[r2SCAN+rVV10 with HSE06 band edges] Fm-3m RbCl(100) on Pnma SrH2(001), fit 2: valence offset (film less substrate) = -2.45 eV, conduction offset (film less substrate) = -0.371 eV
[r2SCAN] Sc6Pd7Al16 [Fm-3m] (remark: the magnetic order is undecided): magnetic moment = 0.1 μB/atom
[r2SCAN+rVV10] Fd-3m C(111) on P-3m1 CaCd2P2(0001): shortest distance across = 2.01 Å
[r2SCAN] Hf₄GaC₂ [#194], (20-21) slab: work function = 3.6 eV
[r2SCAN] triclinic ZnMoO₄: bulk modulus = 73 GPa
[r2SCAN+rVV10] hexagonal Sr(0001)/monoclinic AlGa₃N₄(010) [wurtzite (11-20)]: shortest distance across = 2.37 Å, interface dipole = -1.70 eV
[r2SCAN+rVV10] cubic CoSi(100)/orthorhombic Ba₂PdF₆(100): shortest distance across = 1.95 Å, interface dipole = -0.0228 eV
[HSE06+SOC] Al0.375Ga0.625As0.8125P0.1875/Al0.1875Ga0.8125As on GaAs(001): electron barrier from the first layer into the second = -0.185 eV, hole barrier from the first layer into the second = -0.165 eV, calculated first layer's gap = 1.88 eV, calculated second layer's gap = 1.53 eV